Calculated properties

Formula	Case	Functional	Remark	BE(Hf 4f7/2) relative to E$_{vac}$ of the surface prior to adsorption (single-line experimental calibration) [eV]
clean (001) face of HfO$_{2}$ in the monoclinic phase	surface Hf atom (bonded to 6 O, and to O of the adsorbate; 1.1 Å below the adsorbate-free surface's top heavy atom) beside intact adsorbed H2O, 0.95 nm⁻² coverage	r2SCAN ΔSCF on r2SCAN+rVV10 geometries	its lab check passed, but had no case like this; the surface is metastable, as it has a lower form; its calibration, in a metal, may not carry over; at best metastable, as a reacted form is lower; less sure for a transition metal in a compound	22.26